| crystal | symmetry | method | maximum on-site magnetic moment [μB] | magnetic polarization J [T] | unsigned degree of spin polarisation at E_F [%] | energy by which FM order is favored over the best competing order [meV per magnetic atom] |
|---|---|---|---|---|---|---|
| Mn4AlSi3 (manganese aluminum silicide) | R3 | DFT-r2SCAN | 2.49 | 1.07 | 71 | 32 |